First-principles data

r2SCAN with HSE06's shift gives a-Ti0.41Sr0.31Zr0.28O1.69 (remark: a learned potential made the glass) a computed Tauc band gap of 4.558 eV and a n(633 nm) of 2.082.

r2SCAN with HSE06's shift gives a-Al0.67Li0.33O1.17 (remark: a learned potential made the glass) a computed Tauc band gap of 5.519 eV and a n(633 nm) of 1.627.

r2SCAN with HSE06's shift predicts that a-Zr0.37Y0.33La0.3O1.69 (remark: a learned potential made the glass) has a computed Tauc band gap of 5.215 eV and a n(633 nm) of 2.084.

r2SCAN with HSE06's shift predicts that a-Si0.94Ca0.06O1.94 (remark: a learned potential made the glass) has a computed Tauc band gap of 7.261 eV and a n(633 nm) of 1.493.

r2SCAN with HSE06's shift gives amorphous B50Si50 oxynitride with 23% N (remark: a learned potential made the glass) a computed Tauc band gap of 5.876 eV and a n(633 nm) of 1.572.

r2SCAN with HSE06's shift gives a-Se0.55As0.39S0.06 (remark: a learned potential made the glass; this method failed a lab check: Tauc gap, between like materials) a computed Tauc band gap of 1.665 eV.

r2SCAN with HSE06's shift predicts that amorphous Sn54Zn23Zr14W9 oxide (remark: a learned potential made the glass) has a computed Tauc band gap of 3.223 eV and a n(633 nm) of 2.067.

r2SCAN with HSE06's shift gives a-Se0.59Ge0.25Sb0.16 (remark: a learned potential made the glass; this method failed a lab check: Tauc gap, between like materials) a computed Tauc band gap of 1.347 eV.

r2SCAN with HSE06's shift predicts that amorphous Zr78Ti22 oxide (remark: a learned potential made the glass) has a computed Tauc band gap of 4.375 eV and a n(633 nm) of 2.265.

r2SCAN with HSE06's shift predicts that a-Hf0.59Si0.41Ox (remark: a learned potential made the glass) has a computed Tauc band gap of 5.903 eV and a n(633 nm) of 1.840.

r2SCAN with HSE06's shift predicts that amorphous silicon yttrium oxynitride (Si0.69Y0.31O1.342N0.335) (remark: a learned potential made the glass) has a computed Tauc band gap of 5.489 eV and a n(633 nm) of 1.768.

r2SCAN with HSE06's shift predicts that a-Hf0.76La0.14Al0.1O1.88 (remark: a learned potential made the glass) has a computed Tauc band gap of 5.539 eV and a n(633 nm) of 2.047.

r2SCAN with HSE06's shift gives amorphous Zr83Lu17 oxide (remark: a learned potential made the glass) a computed Tauc band gap of 5.123 eV and a n(633 nm) of 2.150.

r2SCAN with HSE06's shift predicts that a-Si0.46B0.31Ti0.14Al0.09O1.8 (remark: a learned potential made the glass) has a computed Tauc band gap of 4.659 eV and a n(633 nm) of 1.582.

r2SCAN with HSE06's shift gives a-Ba0.35B0.33Al0.32O1.32 (remark: a learned potential made the glass) a computed Tauc band gap of 5.779 eV and a n(633 nm) of 1.668.

r2SCAN with HSE06's shift predicts that amorphous B69Si22Ge9 oxide (remark: a learned potential made the glass) has a computed Tauc band gap of 6.749 eV and a n(633 nm) of 1.473.

r2SCAN with HSE06's shift gives a-Sb0.52S0.25Ge0.14Te0.09 (remark: a learned potential made the glass; this method failed a lab check: Tauc gap, between like materials) a computed Tauc band gap of 0.412 eV.

r2SCAN with HSE06's shift predicts that a-Hf0.6Y0.32La0.08O1.8 (remark: a learned potential made the glass) has a computed Tauc band gap of 5.422 eV and a n(633 nm) of 2.066.

r2SCAN with HSE06's shift predicts that a-Sn0.58In0.31Ge0.11O1.85 (remark: a learned potential made the glass) has a computed Tauc band gap of 2.300 eV and a n(633 nm) of 2.059.

r2SCAN with HSE06's shift gives a-Te0.62Sb0.28Ga0.1 (remark: a learned potential made the glass; this method failed a lab check: Tauc gap, between like materials) a computed Tauc band gap of 0.678 eV.

r2SCAN with HSE06's shift gives amorphous hafnium silicon yttrium oxynitride (Hf0.38Si0.32Y0.3O1.255N0.396) (remark: a learned potential made the glass) a computed Tauc band gap of 4.317 eV and a n(633 nm) of 2.032.

r2SCAN with HSE06's shift predicts that a-Bi0.57Ta0.22Nb0.21O1.93 (remark: a learned potential made the glass) has a computed Tauc band gap of 3.786 eV and a n(633 nm) of 2.283.

r2SCAN with HSE06's shift gives a-Hf0.55Al0.17Ti0.15Sr0.13O1.78 (remark: a learned potential made the glass) a computed Tauc band gap of 4.528 eV and a n(633 nm) of 2.024.

r2SCAN with HSE06's shift gives amorphous Si78B22 oxynitride with 12% N (remark: a learned potential made the glass) a computed Tauc band gap of 6.666 eV and a n(633 nm) of 1.506.